Calculated properties

S substituting for O near the interface of amorphous HfO$_{2}$ on single-layer MoS$_{2}$, site in the amorphous HfO$_{2}$ film, 1.2 Å off interface 1, CN = 3 (Hf) / HSE06+D3(BJ) (remark: one site in one model; includes a wider rearrangement of the stack; not converged with the cell's size; this method missed its lab check) / E(+5/+4) − E$_{v}$, 1L-MoS$_{2}$ 0.34 eV / (+5/+4) defect level below E$_{C}$ of 1L MoS$_{2}$ 1.78 eV / defect level (+5/+4) above E$_{V}$ of a-HfO$_{2}$ 1.16 eV / E$_{C}$ − E$_{t}$ (+5/+4, a-HfO$_{2}$) 4.39 eV / E(+4/0) − E$_{v}$, 1L-MoS$_{2}$ 1.16 eV / (+4/0) defect level below E$_{C}$ of 1L MoS$_{2}$ 0.96 eV
V_S–2H complex near the a-SiO$_{2}$/monolayer MoS$_{2}$ interface, located in the single layer of MoS$_{2}$, 1.5 Å off interface #1 / TASK (remark: one site in one model; the same calculation in HSE06 missed its lab check) / E(+2/+1) − E$_{v}$, 1L-MoS$_{2}$ 0.52 eV / E(+1/0) − E$_{v}$, 1L-MoS$_{2}$ 0.31 eV / E(0/-1) − E$_{v}$, 1L-MoS$_{2}$ 1.39 eV
interstitial O near the interface of amorphous Al2O3 on monolayer MoS2, 2.1 Å into the amorphous Al2O3 from interface 1, bonded to 1 Al + 1 O at charge +2, bonded to 2 Al + 1 H at charge -2 / HISS (remark: one site in one model; a metastable level in HSE06; the defect moves or rebonds away from this site; the same calculation in HSE06 missed its lab check) / E(0/-1) − E$_{v}$, 1L-MoS$_{2}$ 1.95 eV / E(-1/-2) − E$_{v}$, 1L-MoS$_{2}$ 0.60 eV